Calculated properties

antifluorite K₂O by r2SCAN meta-GGA => electronic permittivity by r2SCAN 2.93
NaAg₃O₂ (sodium silver oxide) (Ibam) by r2SCAN meta-GGA => density 6.61 g/cm³, energy above competing phases -34 meV/atom, cohesive energy 3.13 eV/atom
InBAs2 (I-42d) by r2SCAN meta-GGA => density 5.76 g/cm³, energy above competing phases 188 meV/atom, cohesive energy 3.65 eV/atom
SrYSn₆ intermetallic (P4/mmm), wavelength: 633, thickness: 10 by DFT (PBE) => least plasma energy over polarisations 5.84 eV, reflectance at 633 nm 79 %, plasmonic quality −ε1/ε2 at 633 nm 1.24, lightness L* 90, redness a* 1, yellowness b* 4
LiMgRh₃Zn intermetallic (P6̄) by DFT (PBE) => volume 14 Å³/atom
ScMoAs (scandium molybdenum arsenide) (Pnma) by r2SCAN meta-GGA => density 6.99 g/cm³, cohesive energy 5.00 eV/atom, states at Fermi level 0.395 per eV per atom
Y₂Zr₃O₉ (yttrium zirconium oxide) (P1) by r2SCAN meta-GGA => static dielectric constant 30
Ti₆BeTe₂ (titanium beryllium telluride) (P6̄2m) by r2SCAN meta-GGA => formation energy -0.5 eV/atom
Hf2Hg (I4/mmm) by anisotropic Eliashberg theory in PBEsol => superconducting temperature by anisotropic Eliashberg theory 3.9 K
BaPb2P2 (P-3m1) by r2SCAN meta-GGA => density 6.44 g/cm³, cohesive energy 3.52 eV/atom
BaRuC (barium ruthenium carbide) (P4₂/mmc) by r²SCAN+rVV10 => density 6.30 g/cm³, cohesive energy 5.07 eV/atom, states at Fermi level 0.76 per eV per atom
NaHf₃P₄ (sodium hafnium phosphide) (R3̄m) by phonons alone in PBEsol, at 300 K => mean free path of electrons at 300 K 5.7 nm
LuPaO₄ (lutetium protactinium oxide) (I4₁/amd) by r²SCAN, of the electrons alone, at long wavelengths => refractive index 2.257, birefringence 0.045
KNaGa₂Se₄ (potassium sodium gallium selenide) (I422) by r²SCAN+rVV10 => net magnetic moment 0.0 μB/atom
Mn₂ZnH (manganese zinc hydride) (I4̄m2) by r2SCAN meta-GGA => formation energy -0.1 eV/atom
KAlH₄ (potassium aluminum hydride) (Cmcm) by r2SCAN meta-GGA => density 1.40 g/cm³, energy above competing phases 41 meV/atom, cohesive energy 2.53 eV/atom; vs measured: KAlH4 (Pnma): density 1.24 g/cm³
KNa2Bi3F12 (P3) by r2SCAN meta-GGA => formation energy -2.8 eV/atom
Ti2CuN (P63/mmc) by r2SCAN meta-GGA => density 5.80 g/cm³, energy above competing phases 111 meV/atom, cohesive energy 5.49 eV/atom, states at Fermi level 0.42 per eV per atom
PbHfO₃ (lead hafnium oxide) (Ima2) by r2SCAN meta-GGA (remark: without LO-TO splitting) => highest zone-center phonon frequency 804 cm-1
CsAgF₆ (cesium silver fluoride) (R3̄) by DD-r²SCANH with spin-orbit coupling => calculated band gap 5.7 eV
Sr2Cu2Hg (R-3m), wavelength: 555, thickness: 10 by DFT (PBEsol) => least plasma energy over polarisations 3.15 eV, ratio of the second-greatest to the greatest of the three principal plasma energies 1, reflectance at 555 nm 63 %, plasmonic quality −ε1/ε2 at 555 nm 1.06, lightness L* 83, redness a* 3
CaHgO₂ (calcium mercury oxide) (R3̄m) by r2SCAN meta-GGA => density-of-states mass of the electrons 0.76 mₑ, electron mass in the lightest direction 0.33 mₑ, electron mass in the heaviest direction 1.14 mₑ, electrons' distance to the next band at their edge 3.90 eV, density-of-states mass of the holes 2.80 mₑ, hole mass in the lightest direction 0.91 mₑ
Ba₂Mn₂SbAsF₂ (P4/nmm) by HSE06 hybrid DFT => calculated band gap 1.5 eV
LiYSb2 (P4/nmm) by r²SCAN+rVV10 => net magnetic moment 0.0 μB/atom